Simulation summary

solid Au(C9H18N2)(hmds) (C9H18N2 has SMILES CC(C)N1[C-]=[N+](C(C)C)CC1), 2 formula units per primitive cell of the C2/c molecular crystal; rev-vdW-DF2; frequency of the lowest optical mode at the Γ point: 20 1/cm
zinc blende Si₀.₅Ge₀.₅, Ni dopant on a Si site (Ni_Si), ordered alloy, lowest-energy configuration for each charge state; DD-r2SCAN (remark: the same atoms are lower as another defect; the spin is unsure; not checked against measurements); Ω_rel at q = 0: -4.2 Å3; minimum dE_f/dε over defect orientations for biaxial tensile strain in the (001) plane, charge state 0: -43 meV/%; maximum dE_f/dε over defect orientations for biaxial tensile strain in the (001) plane, charge state 0: 65 meV/%; strain derivative of the defect formation energy for uniaxial stress along [110] (tensile strain positive), charge state 0, minimum over defect orientations: -21 meV/%; rate of change of the formation energy with uniaxial-stress tensile strain along [110], q = 0, highest value over orientations: 32 meV/%